DFT results

| crystal | space group | system | experimental value | functional | result |
|---|---|---|---|---|---|
| Hf$_6$C$_3$N$_2$O | P$\bar{1}$, No. 2 | - | - | DFT-r2SCAN | a-axis lattice constant 3.238 Å; unit cell dimension b 6.503 Å; c 7.268 Å |
| wurtzite-stannite CZTS | - | Cl-for-S substitution (ClS) (site 3 of 3), site fraction 1/16 | - | DFT-r2SCAN | a-axis lattice constant 7.706 Å; unit cell dimension b 6.624 Å; c 6.311 Å; mean dopant-site bond length (CN = 4) 2.595 Å; change in average atomic volume 1.535 % |
| AlCr$_3$Mn$_2$Se$_8$ | R$\bar{3}$m, No. 166 | - | - | DFT-HSE06 | a-axis lattice constant 7.576 Å; c 18.43 Å; density ρ 5.029 g/cc; avg. NN distance r$_{NN}$ 2.537 Å; average bond length from Mn to its 4 closest atoms 2.531 Å |
| Al2O3 | Pbcn | - | - | DFT-PBEsol | a-axis lattice constant 7.030 Å; unit cell dimension b 4.812 Å; c 4.950 Å |
| Ta2Nb4As3P3 | C2 | Si substituting for P (next to 3 Nb and 3 Ta), 1 in 9 | - | DFT-r2SCAN | a-axis lattice constant 4.809 Å; unit cell dimension b 11.58 Å; c 7.579 Å; mean dopant-site bond length (CN = 6) 2.587 Å; change in average atomic volume 0.282 % |
| AlPt$_4$La$_2$Ge$_3$ | P$\bar{4}$m2, No. 115 | - | - | DFT-r2SCAN | a-axis lattice constant 4.359 Å; c 10.22 Å |
| L21 Fe$_2$MnSi | - | Be-for-Fe substitution (BeFe), x_Be = 6.25% | - | DFT-PBEsol | a-axis lattice constant 5.515 Å; mean dopant-site bond length (CN = 8) 2.362 Å; change in average atomic volume -0.354 % |
| GaV$_4$C$_3$ | P6$_3$/mmc, No. 194 | S-for-C substitution (S$_\text{C}$) (site 1 of 2), x_S = 16.7% | - | DFT-r2SCAN | a-axis lattice constant 2.960 Å; c 23.12 Å; mean dopant-site bond length (CN = 6) 2.478 Å; change in average atomic volume 6.096 % |
| Ga$_2$In$_2$N$_3$As | P3m1, No. 156 | Sn-for-As substitution (SnAs), site fraction 1/4 | - | DFT-r2SCAN | a-axis lattice constant 3.545 Å; c 11.98 Å; mean dopant-site bond length (CN = 4) 2.591 Å; change in average atomic volume 1.429 % |
| ZrCo$_2$Si$_2$ | I4/mmm, No. 139 | Mn-for-Si substitution (MnSi), site fraction 1/10 | - | DFT-r2SCAN | a-axis lattice constant 3.739 Å; c 9.604 Å; mean dopant-site bond length (CN = 5) 2.300 Å; change in average atomic volume 1.105 % |
| NbMo$_2$TiC$_4$ | C2/m, No. 12 | - | - | DFT-r2SCAN | a-axis lattice constant 10.26 Å; unit cell dimension b 3.086 Å; c 5.380 Å; density ρ 7.526 g/cc; avg. NN distance r$_{NN}$ 2.154 Å; β (conventional cell) 99.62 ° |
| VHf$_3$S$_4$Se$_4$ | Pm, No. 6 | P-for-Se substitution (P$_\text{Se}$) (site 3 of 4), x_P = 12.5% | - | r2SCAN+D3(BJ) | a-axis lattice constant 5.899 Å; unit cell dimension b 3.607 Å; c 12.48 Å; mean dopant-site bond length (CN = 3) 2.402 Å; change in average atomic volume -1.001 % |
| ZnSnGe$_2$O$_6$ | C2/c, No. 15 | - | - | DFT-PBEsol | a-axis lattice constant 10.93 Å; unit cell dimension b 10.16 Å; c 5.615 Å; density ρ 4.804 g/cc; avg. NN distance r$_{NN}$ 1.808 Å; β (conventional cell) 109.5 ° |
| Ru3Rh | P-6m2 | Ag substituting for Ru (site 3 of 5), 11.1% Ag | - | DFT-r2SCAN | a-axis lattice constant 2.713 Å; c 26.09 Å; mean dopant-site bond length (CN = 12) 2.803 Å; change in average atomic volume 2.266 % |
| Ni$_2$Fe$_3$Mn | P4mm, No. 99 | - | - | DFT-PBEsol | a-axis lattice constant 2.821 Å; c 8.538 Å; density ρ 8.303 g/cc; avg. NN distance r$_{NN}$ 2.431 Å; shortest interatomic distance 2.406 Å |
| Zn$_5$Cd$_3$Te$_8$ | Pmm2, No. 25 | - | - | DFT-r2SCAN | a-axis lattice constant 4.427 Å; unit cell dimension b 8.869 Å; c 12.62 Å |
| Pd$_9$TaCd$_2$ | P4/mmm, No. 123 | - | - | DFT-r2SCAN | a-axis lattice constant 3.950 Å; c 12.06 Å; density ρ 12.03 g/cc; avg. NN distance r$_{NN}$ 2.763 Å; average bond length from Cd to its 12 closest atoms 2.840 Å |
| PtSr$_2$NSb | P4/mmm, No. 123 | Y-for-Sr substitution (YSr), site fraction 1/12 | - | DFT-r2SCAN | a-axis lattice constant 5.648 Å; c 3.785 Å; mean dopant-site bond length (CN = 2) 2.575 Å; change in average atomic volume -1.905 % |
| Sn$_2$Ir | Fm$\bar{3}$m, No. 225 | - | a = 6.34 Å (cF12) | DFT-r2SCAN | a-axis lattice constant 6.366 Å |
| RhTiSi | Pnma, No. 62 | - | - | DFT-r2SCAN | a-axis lattice constant 6.259 Å; unit cell dimension b 3.804 Å; c 7.223 Å; density ρ 6.909 g/cc; avg. NN distance r$_{NN}$ 2.478 Å; average bond length from Ti to its 11 closest atoms 2.798 Å |
| Cr$_{23}$C$_6$ | Fm$\bar{3}$m, No. 225 | B-for-C substitution (BC), site fraction 1/6 | - | DFT-r2SCAN | a-axis lattice constant 10.51 Å; mean dopant-site bond length (CN = 8) 2.128 Å; change in average atomic volume 0.685 % |
| Sn$_2$Sr$_5$ | - | (001)-oriented film, approximately 8 Å thick | - | DFT-PBEsol | a-axis lattice constant 7.532 Å; unit cell dimension b 9.750 Å; avg. NN distance r$_{NN}$ 3.288 Å; geometric thickness (center to center of the outermost atoms) 6.980 Å |
| ZnSiO3 | Pnc2 | Mg substituting for Zn, 1 in 8 | - | DFT-PBEsol | a-axis lattice constant 4.968 Å; unit cell dimension b 7.201 Å; c 4.846 Å; mean dopant-site bond length (CN = 6) 2.102 Å; change in average atomic volume -0.137 % |
| Co$_7$Mo$_2$WNb$_3$ | R3m, No. 160 | Ag-for-Mo substitution (AgMo) (8-fold site), site fraction 1/8 | - | DFT-PBEsol | a-axis lattice constant 4.746 Å; c 25.51 Å; mean dopant-site bond length (CN = 8) 2.659 Å; change in average atomic volume 0.268 % |
| Sn$_3$La$_5$O | P6$_3$/mcm, No. 193 | - | - | DFT-r2SCAN | a-axis lattice constant 9.458 Å; c 6.808 Å |
| CdAt$_2$ | R$\bar{3}$m, No. 166 | - | - | HSE06+D3 | a-axis lattice constant 4.370 Å; c 43.11 Å; density ρ 7.439 g/cc; avg. NN distance r$_{NN}$ 3.086 Å; mean layer spacing 7.186 Å |
| SnTi$_5$ | Cmmm, No. 65 | - | - | DFT-r2SCAN | a-axis lattice constant 4.059 Å; unit cell dimension b 13.17 Å; c 3.994 Å; density ρ 5.569 g/cc; avg. NN distance r$_{NN}$ 2.847 Å; shortest interatomic distance 2.847 Å |
| Ni$_5$Ta | Cmmm, No. 65 | - | - | DFT-r2SCAN | a-axis lattice constant 3.596 Å; unit cell dimension b 10.61 Å; c 3.615 Å; density ρ 11.43 g/cc; avg. NN distance r$_{NN}$ 2.493 Å; shortest interatomic distance 2.458 Å |
| In5AlAs3Sb3 | Pm | - | - | DFT-r2SCAN | a-axis lattice constant 7.677 Å; unit cell dimension b 4.423 Å; c 10.86 Å |
| SnPtNb$_{14}$ | Cmmm, No. 65 | Zr-for-Nb substitution (ZrNb) (site 6 of 6), x_Zr = 7.14% | - | DFT-r2SCAN | a-axis lattice constant 6.875 Å; unit cell dimension b 9.328 Å; c 9.109 Å; mean dopant-site bond length (CN = 14) 3.082 Å; change in average atomic volume 1.370 % |
| Cu$_4$Te$_2$S | P2$_1$/m, No. 11 | - | - | DFT-r2SCAN | a-axis lattice constant 5.822 Å; unit cell dimension b 5.539 Å; c 8.683 Å |
| Al$_3$Pd$_2$PtZr$_3$ | P31m, No. 157 | Au-for-Pd substitution (AuPd), site fraction 1/6 | - | DFT-r2SCAN | a-axis lattice constant 6.815 Å; c 3.986 Å; mean dopant-site bond length (CN = 9) 2.807 Å; change in average atomic volume 0.489 % |